Calculated properties

Formula	Symmetry	System	Method	Volume per atom [Å³ per atom]
PbSnTe₂	P4/mmm	+0.8% uniaxial strain along [001]	PET-OMat-S (machine-learned potential)	35
Ge₂Sb₂S₅	Cm	-	LDA	22
TaP₄	P4/mmm	-	GGA-PBEsol	16
Y3AlO6	Cm	-2.4% biaxial strain in the (001) plane	PET-OMAD-S (machine-learned potential)	13